[DFT-PBEsol] ThCu2Si2 [I4/mmm]: energy of formation = -0.6 eV per atom
[r2SCAN, of the electrons alone, at long wavelengths] Be₂TiO₄ [P2₁2₁2]: refractive index = 2.123, birefringence = 0.152
[r2SCAN+rVV10] LiCa₂ScSe₄ [Cmmm] (remark: without LO-TO splitting): top optical phonon = 287 cm⁻¹
[DFT-r2SCAN] CsRbNaPO₄ [P2₁/m]: volume = 17 Å³ per atom